Relaxed structures from a DFT study of gaseous Hf(OMe)4(PMe3); name: tetramethoxo(trimethylphosphine)hafnium

They can include metastable forms and fragments. An ion may have rearranged or come apart. Learned potentials proposed many of the starting structures.

The neutral form of Hf(OMe)4(PMe3) (7 C, 21 H, 1 Hf, 4 O and 1 P atoms, singlet), relaxed in ωB97X-D3(BJ):
34
pbc="F F F"
Hf 0.293 -0.631 -0.595
C 1.448 -2.221 2.083
O 1.021 -1.704 0.868
H 1.027 -3.228 2.259
H 2.55 -2.305 2.118
H 1.136 -1.577 2.93
C -2.626 -1.081 -1.716
O -1.684 -0.605 -0.796
H -3.327 -1.787 -1.232
H -3.224 -0.249 -2.133
H -2.145 -1.608 -2.562
C 2.002 1.549 -2.114
O 1.246 1.056 -1.043
H 2.098 0.805 -2.927
H 1.534 2.456 -2.54
H 3.021 1.822 -1.783
C 1.129 -2.471 -3.243
O 0.741 -1.649 -2.192
H 1.795 -1.933 -3.943
H 1.673 -3.361 -2.874
H 0.252 -2.824 -3.817
C -1.38 2.533 0.691
P -0.509 1.111 1.414
C 0.802 1.883 2.413
C -1.686 0.481 2.652
H -0.701 3.031 -0.017
H -2.248 2.159 0.13
H -1.712 3.252 1.456
H 0.405 2.637 3.11
H 1.522 2.356 1.729
H 1.333 1.106 2.983
H -2.024 1.268 3.343
H -1.212 -0.329 3.226
H -2.552 0.06 2.12

The cation of Hf(OMe)4(PMe3) (7 C, 21 H, 1 Hf, 4 O and 1 P atoms, charge +1, doublet), relaxed in ωB97X-D3(BJ):
34
pbc="F F F"
Hf 0.44 -0.795 -0.909
C 1.794 -1.814 1.935
O 1.047 -1.224 0.901
H 2.152 -2.812 1.634
H 2.671 -1.193 2.187
H 1.175 -1.935 2.841
C -2.854 -1.056 -1.097
O -1.507 -0.785 -0.801
H -3.385 -1.408 -0.196
H -3.359 -0.149 -1.474
H -2.933 -1.839 -1.869
C 1.476 2.22 -1.804
O 0.966 1.058 -1.2
H 2.186 1.963 -2.606
H 0.661 2.82 -2.243
H 2.01 2.839 -1.062
C 1.617 -2.855 -3.223
O 1.119 -1.984 -2.234
H 2.127 -2.28 -4.012
H 2.336 -3.562 -2.778
H 0.792 -3.427 -3.676
C -1.557 0.064 2.4
P -0.593 1.021 1.233
C -1.625 2.271 0.466
C 0.791 1.802 2.062
H -2.395 -0.41 1.873
H -0.923 -0.714 2.844
H -1.943 0.727 3.191
H -2.027 2.943 1.242
H -2.452 1.782 -0.065
H -1.025 2.848 -0.249
H 0.414 2.522 2.807
H 1.406 2.326 1.319
H 1.397 1.036 2.561

The neutral form of Hf(OMe)3(PMe3) (6 C, 18 H, 1 Hf, 3 O and 1 P atoms, doublet), relaxed in ωB97X-D3(BJ):
29
pbc="F F F"
Hf 0.594 0.016 0.958
C -1.652 2.152 2.05
O -0.954 1.169 1.352
H -1.809 1.861 3.106
H -1.11 3.116 2.044
H -2.647 2.326 1.598
C 2.026 -0.953 3.795
O 1.462 -0.443 2.63
H 1.686 -0.385 4.68
H 1.744 -2.012 3.942
H 3.129 -0.897 3.758
C 3.095 0.716 -1.111
O 1.958 0.301 -0.427
H 3.946 0.035 -0.922
H 2.917 0.734 -2.204
H 3.403 1.734 -0.807
C -0.253 -1.864 -2.323
P -0.921 -0.586 -1.212
C -2.624 -1.136 -0.885
C -1.165 0.832 -2.338
H -0.88 -1.999 -3.217
H 0.762 -1.568 -2.625
H -0.182 -2.816 -1.777
H -3.124 -0.374 -0.27
H -3.191 -1.291 -1.816
H -2.598 -2.074 -0.312
H -0.181 1.189 -2.674
H -1.778 0.57 -3.214
H -1.652 1.646 -1.78

The cation of Hf(OMe)3(PMe3) (6 C, 18 H, 1 Hf, 3 O and 1 P atoms, charge +1, singlet), relaxed in ωB97X-D3(BJ):
29
pbc="F F F"
Hf 0.627 0.477 0.78
C -1.356 2.761 2.117
O -0.598 1.754 1.481
H -2.368 2.793 1.683
H -1.438 2.55 3.195
H -0.878 3.742 1.976
C 1.462 -1.962 2.851
O 1.046 -1.003 1.902
H 2.561 -1.996 2.899
H 1.065 -1.707 3.846
H 1.088 -2.956 2.562
C 3.167 1.748 -0.915
O 2.045 1.16 -0.291
H 3.178 2.833 -0.731
H 4.096 1.305 -0.522
H 3.122 1.572 -2.001
C -2.384 -1.429 -0.406
P -0.879 -0.688 -1.086
C -1.42 0.481 -2.358
C -0.006 -2.014 -1.954
H -2.977 -1.896 -1.207
H -2.117 -2.193 0.338
H -2.988 -0.654 0.087
H -0.542 0.925 -2.849
H -2.037 -0.03 -3.112
H -2.009 1.286 -1.895
H 0.3 -2.788 -1.235
H -0.656 -2.466 -2.718
H 0.894 -1.608 -2.438

The anion of Hf(OMe)3(PMe3) (6 C, 18 H, 1 Hf, 3 O and 1 P atoms, charge -1, singlet), relaxed in ωB97X-D3(BJ):
29
pbc="F F F"
Hf 1.032 0.015 1.591
C -1.532 2.13 1.41
O -0.51 1.203 1.349
H -2.495 1.653 1.685
H -1.324 2.919 2.16
H -1.679 2.634 0.433
C 2.144 -1.021 4.557
O 1.667 -0.593 3.335
H 1.975 -0.262 5.347
H 1.643 -1.956 4.88
H 3.234 -1.222 4.521
C 2.635 -0.759 -1.224
O 1.863 -0.432 -0.128
H 2.354 -0.155 -2.112
H 3.713 -0.582 -1.034
H 2.516 -1.826 -1.5
C -0.591 1.266 -2.321
P -1.78 -0.074 -2.732
C -2.753 -0.12 -1.173
C -0.705 -1.541 -2.46
H -0.1 1.102 -1.349
H 0.178 1.326 -3.107
H -1.122 2.231 -2.297
H -3.445 -0.977 -1.2
H -2.102 -0.206 -0.289
H -3.355 0.798 -1.088
H 0.067 -1.581 -3.244
H -0.216 -1.511 -1.474
H -1.313 -2.457 -2.537
